Calculated properties

- HgH4TeO6 (Pna21): r²SCAN+rVV10 shear modulus of elasticity 23.4 GPa, Young's modulus E 60.7 GPa, Poisson's ratio 0.30, theoretical density 5.61 g cm⁻³, bulk modulus −V(∂P/∂V) 47.3 GPa, elastic anisotropy index Aᵁ 0.51
- C9H10EuN3O9 (P-1): r²SCAN+rVV10 avg. Bader charge (Eu) 2.24 e, avg. Bader charge (C) 0.68 e, avg. Bader charge (O) -1.27 e, avg. Bader charge (N) -0.53 e, avg. Bader charge (H) 0.47 e
- In2NpCl3F3 (Amm2): DFT-r2SCAN Np local moment 2.71 μB
- CaZnO2 (Pnma): DFT-r2SCAN number of electrons in occupied 3d states per Zn atom 9.9, occupied Zn 3d band centre relative to the VBM -4.96 eV, number of electrons in occupied 2p states per O atom 5.4, occupied O 2p band centre relative to the VBM -2.20 eV
- HfZr6Ti2 (P6/mmm): DFT-r2SCAN ε_2 at 0.5 eV excluding the intraband (Drude) term 52, ε_2 at 0.75 eV excluding the intraband (Drude) term 42, ε_2 at 1 eV excluding the intraband (Drude) term 43, ε_2 at 1.25 eV excluding the intraband (Drude) term 34, ε_2 at 1.5 eV excluding the intraband (Drude) term 29, ε_2 at 2 eV excluding the intraband (Drude) term 26
- La2NiScS5 (Cmc21): DFT-r2SCAN cell volume per atom 20.9 Å^3/atom
- MgCrF5 (C2/c): r²SCAN+U band-gap shift per unit pressure 21.2 meV/GPa, calculated volumetric deformation potential of the energy gap -1.90 eV, calculated rate of change of the minimum vertical gap with the natural logarithm of volume -1.90 eV, normalized volume derivative of the magnetic moment, (V/M)(dM/dV) 0.04, bulk modulus −V(∂P/∂V) 89.4 GPa
- SrPbMo2O8 (I-4m2): r²SCAN with spin–orbit coupling r2SCAN gap with SOC 3.87 eV